DFT results

* CCHCHCCHC(ads) → CCHCHC(ads) + CHC(ads) on C54-phase TiSi$_2$(111) with Si termination: rev-vdW-DF2 (remark: not checked against measurements; the surface itself rearranges) ΔE$_{rxn}$ (species adsorbed separately) 0.71 eV
* *CCHCHCHCC → *CCCHCHCC + *H on the Al/Ni-terminated NiAl(110) facet: harmonic transition-state theory on rev-vdW-DF2 (remark: this method missed its lab check on barriers) log10 of the forward rate constant in s⁻¹ at 200 °C 3.9, log10 of the forward rate constant in s⁻¹ at 300 °C 5.5, log10 of the forward rate constant in s⁻¹ at 400 °C 6.7, log10(k$_{rev}$/s⁻¹) at 300 °C, per site at unit coverages 5.3